First-principles data

YScS in P3m1 by r2SCAN => plasma frequency 1.76 eV, rms Fermi velocity 2.29 ×10⁵ m/s, resistivity times mean free path 37.7 ×10⁻¹⁶ Ω m², lowest plasma frequency 1.10 eV, highest plasma frequency 2.01 eV, resistivity times mean free path along best axis 28.9 ×10⁻¹⁶ Ω m²
Y2AgGa in Amm2 by r2SCAN => plasma frequency 3.20 eV, rms Fermi velocity 3.86 ×10⁵ m/s, resistivity times mean free path 19.7 ×10⁻¹⁶ Ω m², lowest plasma frequency 2.26 eV, highest plasma frequency 4.42 eV, resistivity times mean free path along best axis 11.4 ×10⁻¹⁶ Ω m²